Crystal	Theory	Remark	Result
Hf0.7Si0.3OxNy glass (N/(N+O) = 0.5)	r2SCAN+rVV10	a learned potential made the glass; this method failed its lab check; its conductivities tend to be low	vibrational thermal conductivity at 600 K in the Allen–Feldman model 0.862 W/m-K
Nb0.47Ti0.47Si0.06O2.235 glass	r2SCAN+rVV10	a learned potential made the glass; this method failed its lab check; its conductivities tend to be low	vibrational thermal conductivity at 100 K in the Allen–Feldman model 0.453 W/m-K; vibrational thermal conductivity at 150 K in the Allen–Feldman model 0.633 W/m-K; vibrational thermal conductivity at 200 K in the Allen–Feldman model 0.763 W/m-K; vibrational thermal conductivity at 250 K in the Allen–Feldman model 0.857 W/m-K; vibrational thermal conductivity at 400 K in the Allen–Feldman model 1.01 W/m-K; vibrational thermal conductivity at 500 K in the Allen–Feldman model 1.07 W/m-K
amorphous Ge19Te43S38	r2SCAN+rVV10	a learned potential made the glass; the alloy has partly unmixed; this method failed its lab check; its conductivities tend to be low	vibrational thermal conductivity at 600 K in the Allen–Feldman model 0.149 W/m-K
amorphous Sb30Ge26Se44	r2SCAN+rVV10	a learned potential made the glass; this method failed its lab check; its conductivities tend to be low	vibrational thermal conductivity at 600 K in the Allen–Feldman model 0.166 W/m-K
amorphous Y49Hf28Ta23 oxide	r2SCAN+rVV10	a learned potential made the glass; this method failed its lab check; its conductivities tend to be low	vibrational thermal conductivity at 600 K in the Allen–Feldman model 0.938 W/m-K
Si0.65La0.35OxNy glass (N/(N+O) = 0.43)	r2SCAN+rVV10	a learned potential made the glass; this method failed its lab check; its conductivities tend to be low	vibrational thermal conductivity at 100 K in the Allen–Feldman model 0.339 W/m-K; vibrational thermal conductivity at 150 K in the Allen–Feldman model 0.475 W/m-K; vibrational thermal conductivity at 200 K in the Allen–Feldman model 0.575 W/m-K; vibrational thermal conductivity at 250 K in the Allen–Feldman model 0.649 W/m-K; vibrational thermal conductivity at 400 K in the Allen–Feldman model 0.780 W/m-K; vibrational thermal conductivity at 500 K in the Allen–Feldman model 0.825 W/m-K
As50Se8Te42 glass	r2SCAN+rVV10	a learned potential made the glass; this method failed its lab check; its conductivities tend to be low	vibrational thermal conductivity at 100 K in the Allen–Feldman model 0.126 W/m-K; vibrational thermal conductivity at 150 K in the Allen–Feldman model 0.131 W/m-K; vibrational thermal conductivity at 200 K in the Allen–Feldman model 0.133 W/m-K; vibrational thermal conductivity at 250 K in the Allen–Feldman model 0.134 W/m-K; vibrational thermal conductivity at 400 K in the Allen–Feldman model 0.135 W/m-K; vibrational thermal conductivity at 500 K in the Allen–Feldman model 0.136 W/m-K
Hf0.76Si0.17Al0.07OxNy glass (N/(N+O) = 0.5)	r2SCAN+rVV10	a learned potential made the glass; this method failed its lab check; its conductivities tend to be low	vibrational thermal conductivity at 600 K in the Allen–Feldman model 0.907 W/m-K
amorphous Si51Ca49 oxynitride with 26% N	r2SCAN+rVV10	a learned potential made the glass; this method failed its lab check; its conductivities tend to be low	vibrational thermal conductivity at 100 K in the Allen–Feldman model 0.460 W/m-K; vibrational thermal conductivity at 150 K in the Allen–Feldman model 0.628 W/m-K; vibrational thermal conductivity at 200 K in the Allen–Feldman model 0.735 W/m-K; vibrational thermal conductivity at 250 K in the Allen–Feldman model 0.808 W/m-K; vibrational thermal conductivity at 400 K in the Allen–Feldman model 0.926 W/m-K; vibrational thermal conductivity at 500 K in the Allen–Feldman model 0.966 W/m-K
As7Ge32Se61 glass	r2SCAN+rVV10	a learned potential made the glass; this method failed its lab check; its conductivities tend to be low	vibrational thermal conductivity at 100 K in the Allen–Feldman model 0.143 W/m-K; vibrational thermal conductivity at 150 K in the Allen–Feldman model 0.154 W/m-K; vibrational thermal conductivity at 200 K in the Allen–Feldman model 0.159 W/m-K; vibrational thermal conductivity at 250 K in the Allen–Feldman model 0.161 W/m-K; vibrational thermal conductivity at 400 K in the Allen–Feldman model 0.164 W/m-K; vibrational thermal conductivity at 500 K in the Allen–Feldman model 0.165 W/m-K
Si–C–N–H glass (49 at.% Si, 12 at.% C, 15 at.% N and 24 at.% H, 2.322 g/cc)	r2SCAN+rVV10	a learned potential made the glass; this method failed its lab check; its conductivities tend to be low	vibrational thermal conductivity at 100 K in the Allen–Feldman model 0.362 W/m-K; vibrational thermal conductivity at 150 K in the Allen–Feldman model 0.509 W/m-K; vibrational thermal conductivity at 200 K in the Allen–Feldman model 0.605 W/m-K; vibrational thermal conductivity at 250 K in the Allen–Feldman model 0.669 W/m-K; vibrational thermal conductivity at 400 K in the Allen–Feldman model 0.768 W/m-K; vibrational thermal conductivity at 500 K in the Allen–Feldman model 0.799 W/m-K
Ge23Sb37Te40 glass	r2SCAN+rVV10	a learned potential made the glass; this method failed its lab check; its conductivities tend to be low	vibrational thermal conductivity at 600 K in the Allen–Feldman model 0.162 W/m-K
Si0.61Ca0.39O1.61 glass	r2SCAN+rVV10	a learned potential made the glass; this method failed its lab check; its conductivities tend to be low	vibrational thermal conductivity at 600 K in the Allen–Feldman model 0.987 W/m-K
Zr0.67Sc0.21Hf0.12OxNy glass (N/(N+O) = 0.49)	r2SCAN+rVV10	a learned potential made the glass; this method failed its lab check; its conductivities tend to be low	vibrational thermal conductivity at 100 K in the Allen–Feldman model 0.468 W/m-K; vibrational thermal conductivity at 150 K in the Allen–Feldman model 0.659 W/m-K; vibrational thermal conductivity at 200 K in the Allen–Feldman model 0.796 W/m-K; vibrational thermal conductivity at 250 K in the Allen–Feldman model 0.891 W/m-K; vibrational thermal conductivity at 400 K in the Allen–Feldman model 1.04 W/m-K; vibrational thermal conductivity at 500 K in the Allen–Feldman model 1.08 W/m-K
Hf0.73Ti0.27O2 glass	r2SCAN+rVV10	a learned potential made the glass; this method failed its lab check; its conductivities tend to be low	vibrational thermal conductivity at 600 K in the Allen–Feldman model 1.07 W/m-K
B–C–H glass (10 at.% B, 76 at.% C and 14 at.% H, 1.926 g/cc)	r2SCAN+rVV10	a learned potential made the glass; this method failed its lab check; its conductivities tend to be low	vibrational thermal conductivity at 600 K in the Allen–Feldman model 2.31 W/m-K
La0.76Sc0.24O1.5 glass	r2SCAN+rVV10	a learned potential made the glass; this method failed its lab check; its conductivities tend to be low	vibrational thermal conductivity at 600 K in the Allen–Feldman model 0.869 W/m-K
amorphous La40Ti32Ta28 oxide	r2SCAN+rVV10	a learned potential made the glass; this method failed its lab check; its conductivities tend to be low	vibrational thermal conductivity at 600 K in the Allen–Feldman model 0.847 W/m-K
amorphous Al39Si31Hf21Zr9 oxynitride with 50% N	r2SCAN+rVV10	a learned potential made the glass; this method failed its lab check; its conductivities tend to be low	vibrational thermal conductivity at 100 K in the Allen–Feldman model 0.366 W/m-K; vibrational thermal conductivity at 150 K in the Allen–Feldman model 0.557 W/m-K; vibrational thermal conductivity at 200 K in the Allen–Feldman model 0.707 W/m-K; vibrational thermal conductivity at 250 K in the Allen–Feldman model 0.821 W/m-K; vibrational thermal conductivity at 400 K in the Allen–Feldman model 1.02 W/m-K; vibrational thermal conductivity at 500 K in the Allen–Feldman model 1.09 W/m-K
Si0.42Al0.23Zr0.23Sr0.12OxNy glass (N/(N+O) = 0.44)	r2SCAN+rVV10	a learned potential made the glass; this method failed its lab check; its conductivities tend to be low	vibrational thermal conductivity at 600 K in the Allen–Feldman model 1.04 W/m-K
Zn0.61In0.33W0.06O1.285 glass	r2SCAN+rVV10	a learned potential made the glass; this method failed its lab check; its conductivities tend to be low	vibrational thermal conductivity at 600 K in the Allen–Feldman model 0.828 W/m-K
Ta0.8Y0.14Zr0.06O2.33 glass	r2SCAN+rVV10	a learned potential made the glass; this method failed its lab check; its conductivities tend to be low	vibrational thermal conductivity at 100 K in the Allen–Feldman model 0.352 W/m-K; vibrational thermal conductivity at 150 K in the Allen–Feldman model 0.472 W/m-K; vibrational thermal conductivity at 200 K in the Allen–Feldman model 0.560 W/m-K; vibrational thermal conductivity at 250 K in the Allen–Feldman model 0.625 W/m-K; vibrational thermal conductivity at 400 K in the Allen–Feldman model 0.736 W/m-K; vibrational thermal conductivity at 500 K in the Allen–Feldman model 0.774 W/m-K
As32Sb31Te37 glass	r2SCAN+rVV10	a learned potential made the glass; this method failed its lab check; its conductivities tend to be low	vibrational thermal conductivity at 100 K in the Allen–Feldman model 0.142 W/m-K; vibrational thermal conductivity at 150 K in the Allen–Feldman model 0.148 W/m-K; vibrational thermal conductivity at 200 K in the Allen–Feldman model 0.150 W/m-K; vibrational thermal conductivity at 250 K in the Allen–Feldman model 0.151 W/m-K; vibrational thermal conductivity at 400 K in the Allen–Feldman model 0.152 W/m-K; vibrational thermal conductivity at 500 K in the Allen–Feldman model 0.152 W/m-K
Si0.68Ca0.32O1.68 glass	r2SCAN+rVV10	a learned potential made the glass; this method failed its lab check; its conductivities tend to be low	vibrational thermal conductivity at 100 K in the Allen–Feldman model 0.447 W/m-K; vibrational thermal conductivity at 150 K in the Allen–Feldman model 0.602 W/m-K; vibrational thermal conductivity at 200 K in the Allen–Feldman model 0.704 W/m-K; vibrational thermal conductivity at 250 K in the Allen–Feldman model 0.775 W/m-K; vibrational thermal conductivity at 400 K in the Allen–Feldman model 0.899 W/m-K; vibrational thermal conductivity at 500 K in the Allen–Feldman model 0.943 W/m-K
Zr0.31Hf0.28Ta0.23Ti0.18O2.115 glass	r2SCAN+rVV10	a learned potential made the glass; this method failed its lab check; its conductivities tend to be low	vibrational thermal conductivity at 600 K in the Allen–Feldman model 1.03 W/m-K
Zr0.36La0.26Nb0.23Y0.15O1.91 glass	r2SCAN+rVV10	a learned potential made the glass; this method failed its lab check; its conductivities tend to be low	vibrational thermal conductivity at 100 K in the Allen–Feldman model 0.437 W/m-K; vibrational thermal conductivity at 150 K in the Allen–Feldman model 0.604 W/m-K; vibrational thermal conductivity at 200 K in the Allen–Feldman model 0.723 W/m-K; vibrational thermal conductivity at 250 K in the Allen–Feldman model 0.805 W/m-K; vibrational thermal conductivity at 400 K in the Allen–Feldman model 0.933 W/m-K; vibrational thermal conductivity at 500 K in the Allen–Feldman model 0.971 W/m-K
Si0.59Al0.31Ca0.1O1.745 glass	r2SCAN+rVV10	a learned potential made the glass; this method failed its lab check; its conductivities tend to be low	vibrational thermal conductivity at 600 K in the Allen–Feldman model 1.06 W/m-K
amorphous Zr70Y21Hf9 oxide	r2SCAN+rVV10	a learned potential made the glass; this method failed its lab check; its conductivities tend to be low	vibrational thermal conductivity at 100 K in the Allen–Feldman model 0.478 W/m-K; vibrational thermal conductivity at 150 K in the Allen–Feldman model 0.679 W/m-K; vibrational thermal conductivity at 200 K in the Allen–Feldman model 0.820 W/m-K; vibrational thermal conductivity at 250 K in the Allen–Feldman model 0.916 W/m-K; vibrational thermal conductivity at 400 K in the Allen–Feldman model 1.06 W/m-K; vibrational thermal conductivity at 500 K in the Allen–Feldman model 1.11 W/m-K
amorphous In49Ga19Sn18Zn14 oxide	r2SCAN+rVV10	a learned potential made the glass; this method failed its lab check; its conductivities tend to be low	vibrational thermal conductivity at 100 K in the Allen–Feldman model 0.454 W/m-K; vibrational thermal conductivity at 150 K in the Allen–Feldman model 0.596 W/m-K; vibrational thermal conductivity at 200 K in the Allen–Feldman model 0.693 W/m-K; vibrational thermal conductivity at 250 K in the Allen–Feldman model 0.760 W/m-K; vibrational thermal conductivity at 400 K in the Allen–Feldman model 0.862 W/m-K; vibrational thermal conductivity at 500 K in the Allen–Feldman model 0.892 W/m-K
Sn0.7Mg0.3O1.7 glass	r2SCAN+rVV10	a learned potential made the glass; this method failed its lab check; its conductivities tend to be low	vibrational thermal conductivity at 100 K in the Allen–Feldman model 0.438 W/m-K; vibrational thermal conductivity at 150 K in the Allen–Feldman model 0.603 W/m-K; vibrational thermal conductivity at 200 K in the Allen–Feldman model 0.719 W/m-K; vibrational thermal conductivity at 250 K in the Allen–Feldman model 0.800 W/m-K; vibrational thermal conductivity at 400 K in the Allen–Feldman model 0.926 W/m-K; vibrational thermal conductivity at 500 K in the Allen–Feldman model 0.964 W/m-K
Al0.62La0.29Si0.09O1.545 glass	r2SCAN+rVV10	a learned potential made the glass; this method failed its lab check; its conductivities tend to be low	vibrational thermal conductivity at 600 K in the Allen–Feldman model 1.06 W/m-K
Nb0.34Zr0.3Y0.2Sc0.16O1.99 glass	r2SCAN+rVV10	a learned potential made the glass; this method failed its lab check; its conductivities tend to be low	vibrational thermal conductivity at 600 K in the Allen–Feldman model 1.12 W/m-K